Task: estimate the optB88-vdW//rev-vdW-DF2 result for cyclic CCCH(O)CHCH adsorbed on the Ru(101̄5) surface (remark: the same calculation in rev-vdW-DF2 missed its lab check).
Answer: formation energy (against H2O(g), CH4(g) and H2(g)) 5.11 eV